First-principles data

[r²SCAN] Zn3Si2GeP6 [C2, No. 5]: direction-averaged hole mass mh (harmonic mean) = 0.267 mₑ
[GGA-PBEsol] MgSc2O4 [Cmce] (remark: doubtful): direction-averaged hole mass mh (harmonic mean) = 2.171 mₑ
[GGA-PBEsol] Pb3HgZnS5 [R3m, No. 160]: direction-averaged hole mass mh (harmonic mean) = 0.367 mₑ
[GGA-PBEsol] InAl4Sb2As3 [I-4m2, No. 119]: direction-averaged hole mass mh (harmonic mean) = 0.155 mₑ, shear modulus (VRH average) = 32.09 GPa, Hill Young's modulus EH = 81.81 GPa, second-order elastic constant C11 = 110.0 GPa, second-order elastic constant C12 = 25.89 GPa
[r2SCAN+rVV10] trigonal Ge2Bi2Te5, -1.6% isotropic strain within the (0001) plane: direction-averaged hole mass mh (harmonic mean) = 0.136 mₑ, total energy per atom referenced to zero strain = 4.285 meV/atom, half-trace of the in-plane stress tensor (compression negative) = -1.358 GPa
[r2SCAN+rVV10+SOC] C2H4O2SSe [Pc, No. 7], under 1.5 GPa pressure: direction-averaged hole mass mh (harmonic mean) = 1.369 mₑ
[HSE] Na2SiMoN4 [I-4, No. 82] (remark: doubtful): direction-averaged hole mass mh (harmonic mean) = 1.942 mₑ
[optB88-vdW] CsZnP [P-6m2]: direction-averaged hole mass mh (harmonic mean) = 0.235 mₑ, shear modulus (VRH average) = 26.43 GPa, Hill Young's modulus EH = 65.27 GPa, second-order elastic constant C11 = 94.47 GPa, second-order elastic constant C12 = 29.67 GPa
[SCAN] C8H6S2 [P21/c], +1.5% uniaxial strain along [001], other dimensions held: direction-averaged hole mass mh (harmonic mean) = 5.251 mₑ
[LDA] C14H8Se2 [P21/c, No. 14]: direction-averaged hole mass mh (harmonic mean) = 2.248 mₑ
[SCAN] ScZn3AlO6 [R3m], at 1.5 GPa: direction-averaged hole mass mh (harmonic mean) = 1.177 mₑ
[TM] bismuth orthoniobate [C2/c, No. 15]: direction-averaged hole mass mh (harmonic mean) = 0.730 mₑ
[GGA-PBEsol] Rb2CaSe2O8 [R-3m, No. 166] (remark: doubtful): direction-averaged hole mass mh (harmonic mean) = 4.066 mₑ
[r²SCAN] BaMg2Si2O7 [C2/c, No. 15], +1% [100] uniaxial strain: direction-averaged hole mass mh (harmonic mean) = 5.536 mₑ, total energy per atom referenced to zero strain = 0.288 meV/atom, σ (uniaxial, tension positive) = 0.704 GPa
[LDA] PNO2F6 [C2/m, No. 12], under 1 GPa pressure (remark: doubtful): direction-averaged hole mass mh (harmonic mean) = 5.234 mₑ
[LDA] Hf2GeSiO8 [P-4m2, No. 115]: direction-averaged hole mass mh (harmonic mean) = 3.443 mₑ